r2SCAN run on K5PoO6 (C2/m) finished: absolute local spin moment on O including SOC = 0.16 μB, total spin moment M_spin with spin–orbit coupling (SOC) = 1.00 μB per formula unit
r2SCAN+rVV10 run on Cs6I3Cl2F (C2/m, No. 12) finished: ⟨V_Bader⟩(Cs) = 40.1 Å³, ⟨V_Bader⟩(I) = 61.0 Å³, ⟨V_Bader⟩(Cl) = 39.6 Å³, ⟨V_Bader⟩(F) = 21.1 Å³